Computed values

HSEsol predicts that ZrSnTe4 (Cmc21) has a magnetization M of 0.00 μB per atom.

DFT-PBEsol predicts that V6SiC3 (P21/m) has a magnetization M of 0.00 μB per atom.

DFT-r2SCAN gives LaRhGa4 (Cmcm) a magnetization M of 0.00 μB per atom.

DFT-r2SCAN gives Au3NiY4 (Pmm2) a magnetization M of 0.00 μB per atom.